formula	space group	theory	E$_{form}$ [eV atom⁻¹]
trigonal In$_{2}$GaAlSb$_{4}$	#156	PET-OMAD-S (machine-learned potential)	-0.08
InLiS$_{2}$	No. 115	r2SCAN+SOC	-1.15
NiCoIr$_{2}$	No. 12	MACE-MPA-0 (machine-learned potential)	0.04
AuAgBa$_{2}$O$_{4}$	No. 12	HSE06 hybrid DFT	-1.40
CdAg$_{2}$O$_{4}$	No. 88	r2SCAN meta-GGA	-0.47
PtRu$_{5}$	No. 189	r2SCAN+SOC	0.00
Ni$_{3}$PtGe$_{2}$Si$_{2}$	No. 38	SevenNet-0 (machine-learned potential)	-0.35
SnPt$_{4}$Ti$_{4}$Si$_{3}$	No. 121	DFT (PBEsol)	-0.94
Mg2Cd2SeTe3	Amm2	DFT-LDA	-0.62
CuZrSe2	P-3m1	r2SCAN meta-GGA	-0.98
SnAgCa$_{2}$	No. 225	TPSS	-0.53
Ru$_{5}$CoTa$_{2}$	No. 139	DFT (PBEsol)	-0.18